| Compound | Space group | Theory | Remark | Formation energy [eV/atom] |
|---|---|---|---|---|
| Pb2TiSnO6 | P4/mmm, no. 123 | PBE | - | -1.79 |
| NiAg3 | P4/mmm, no. 123 | PET-OMat-S (machine-learned potential) | - | 0.13 |
| K2AuFeH6 | P4/mmm, no. 123 | AM05 | - | 0.01 |
| CoPdNi2 | C2/m, no. 12 | PBEsol | - | 0.06 |
| CdFe4P4S | I4/mmm | MACE-MPA-0 (machine-learned potential) | - | 0.10 |
| In6AsSb5 | P-4m2, no. 115 | PBEsol | doubtful: it includes the strain energy of another functional's geometry | -0.08 |
| GeBi2Sb2S7 | P3m1, no. 156 | PET-OMat-S (machine-learned potential) | doubtful: it includes the strain energy of another functional's geometry | -0.25 |
| Al2NP | P-6m2, no. 187 | PBE | doubtful: it includes the strain energy of another functional's geometry | 0.17 |